{"compound": "vanadium monosulfide (VS)", "space_group": "P-6m2, No. 187", "system": "vanadium-site Ti (Ti(V)), 1 of 18 replaced", "method": "HSE06", "density of states within about 0.4 eV of the Fermi level [states/eV per atom]": 0.518}
{"compound": "hexagonal dichromium nitride", "system": "N-site B (BN) (site 1 of 2), x_B = 16.7%", "method": "BEEF-vdW", "density of states within about 0.4 eV of the Fermi level [states/eV per atom]": 1.181}